DFT results

With transition-state theory on rev-vdW-DF2//r²SCAN+rVV10 (no better than guessing on published processes), we obtain for the initial uptake of bis(ethylcyclopentadienyl)ruthenium after the inhibitor 1,3-dimethylimidazol-2-ylidene (100 Pa; a full layer wherever it stays) on bare Cu(111) vs. methylated amorphous SiO₂ standing in for SiOCH, σ(Si-CH₃) = 2.8 nm⁻², σ(OH) = 1.4 nm⁻² (precursor pressure at the surface 10 Pa) (remark: this method missed its lab check on sticking probabilities; first steps on ideal surfaces, not a film's selectivity; one patch of a glass that a learned potential made; the slab may have a lower form; this approach missed its lab check on selectivity; uptake on Cu(111) is rough; uptake on SiOCH may be too high) a log10 of the relative uptake rate on Cu(111) versus SiOCH at 250 °C of -5.1 and a log10 of the relative uptake rate on Cu(111) versus SiOCH at 350 °C of -4.8.